## Si3Ge2Sn (P3m1)
r2SCAN results
DOS near EF (about ±0.4 eV): 0.074 states/eV per atom

## aluminum metaphosphate (Cc)
PBE results
formation energy: -2.35 eV atom⁻¹